First-principles data

With r²SCAN, we obtain for a free-standing 2D crystal of HfTeSe4 a lattice constant a of 3.853 Å, a lattice constant b of 6.822 Å and a height between the outermost atoms of 3.179 Å. With rVV10, we obtain for Ti2Sn3S4Se6 in Cm (remark: doubtful: the gap is so narrow that the bands may be inverted) a hole mass (harmonic mean over directions) of 0.398 m_e. Calculations on the (10-10) surface of Sc3FeGa3Sn2 in P-62m (18.0 Å film) with HSE06 yield a work function of 3.67 eV. With PBEsol, we obtain for iridium at the platinum position in PtPdF5 in C2/c (site fraction 1/4) a spin polarisation near the Fermi level of -6.48 % and a largest spin moment on one atom of 0.432 μB. With PBEsol+DMFT, we obtain for FeNi4Al in C2/m a largest lasting moment of a d shell in the paramagnet of 2.123 μB and a largest instantaneous moment of a d shell of 2.519 μB. With HSE06, we obtain for MgZn3Bi2Sb2N8 in P1 an energy of mixing from Mg2BiSbN4 and Zn2BiSbN4 in the Pmn21 structure of 1.044 meV/atom. Calculations on Y3Au2Ga in P4/mmm with PBEsol yield a bulk modulus of 87 GPa. With MS-PBEl, we obtain for iridium at the platinum position (11-fold site) in Pt5SnP in P4/mmm (site fraction 1/20) (remark: doubtful: it includes the strain energy of another functional's geometry) a substitution energy of 0.23 eV. Calculations on LiSnS2 (10-10) in R-3m (5.4 Å slab) with r²SCAN yield a density of states within about 0.2 eV of the Fermi level of 0.108 states/eV per atom. With LDA, we obtain for selenium at the chlorine position in Rb2AuCl in R-3m (site fraction 1/7) a net spin moment of the cell of 1 μB and a largest spin moment on one atom of 0.699 μB. With mBEEF, we obtain for CsRbCd2P2 (11-20) in P-3m1 (6.6 Å slab) (remark: doubtful: it includes the strain energy of another functional's geometry) a surface energy of 0.40 J/m². With r²SCAN, we obtain for Ca2PtAu (010) in P21/m (6.6 Å slab) a surface energy of 0.93 J/m².